FeIr6Pt (No. 123) by DFT-PBE => unit cell dimension a 3.866 Å, c 7.677 Å, ρ 20.32 g/cm³, mean NN distance 2.697 Å